## SrCaHgGe (space group P4/nmm, No. 129)
r2SCANh results
calculated bandgap: 0.35 eV

## Y2ScAlO (space group P4/mmm, No. 123)
r²SCAN results
magnetic moment per atom: 0.00 μ_B/atom

## Ga5Al5Sb8As2 (space group P2, No. 3)
r2SCAN, on the structure from r2SCANh, of the electrons alone, at long wavelengths results
n (r²SCAN): 3.450
Δn (r2SCAN): 0.027

## Ba4Pb2Mg11F34 (space group P-1)
r²SCAN results
volume per atom: 13.0 Å³/atom

## LiMgMn2GeAs (space group Pmm2, No. 25)
r²SCAN results
maximum on-site magnetic moment: 4.05 μB
saturation magnetisation μ_0M_s: 0.00 T
FM stabilisation energy against the most favourable competing order: -343 meV per magnetic atom

## Ta3Ge (space group Cmcm), (023) surface
r²SCAN results
E_vac − E_F: 4.46 eV

## Zr6N5 (space group C2/m, No. 12)
r²SCAN results
E_f: -1.79 eV per atom

## AuInSiTe4 (space group C2)
AMSET without the carriers' screening of phonons (r2SCAN's bands fitted to HSE06's, with spin-orbit coupling) results
relative contribution of polar optical phonons to electron scattering in the pure crystal at 900 K: 96 %
n-type power factor anisotropy at 900 K (AMSET, best-axis peak over worst-axis value at the same doping): 1.4
AMSET-calculated best-axis power factor (PF) at 900 K, maximized over electron concentration: 9.9 μW/(cm K²)
n-type electrical conductivity from AMSET at a carrier density of 10¹⁹ cm⁻³ and T = 900 K: 50 S/cm
electron mobility at n = 10¹⁹ cm⁻³ and 900 K (AMSET): 31 cm²/Vs

## TiMoC2 (space group R-3m, No. 166)
r²SCAN results
E_f: -0.52 eV per atom

## TaW2B(112) surface (space group Cmcm, No. 63)
r²SCAN results
E_vac − E_F: 4.58 eV

## SiTeS (space group I212121, No. 24)
r2SCAN+rVV10 results
E_f: -0.37 eV per atom

## Ni2Ge (space group Pnma), spin-orbit: if heavy
r²SCAN results
phonon-limited resistivity at 300 K along the most conductive direction (r2SCAN, with any spin-orbit correction): 20.73 μΩ·cm
ratio of worst-direction to best-direction resistivity in r2SCAN, after any SOC correction: 1.18
phonon contribution to the resistivity at 77 K from Ziman's formula with the r2SCAN functional and any spin-orbit coupling (SOC) correction: 3.70 μΩ·cm
phonon-limited TCR at 300 K (r2SCAN, including any SOC correction): 0.359 % per K
electron mean free time in the Drude model at 300 K: 12.8 fs
r2SCAN plasma frequency: 4.17 eV